DFT results

Q: What does HSE give for diffusion of the pair of substitutional As and a vacancy on Si sites along the Σ5 (310)[001] symmetric tilt grain boundary in diamond-cubic Si (charge 0) (remark: not checked against measurements)?
A: The segregation energy relative to the same defect in bulk Si (negative = favorable) is -1.13 eV.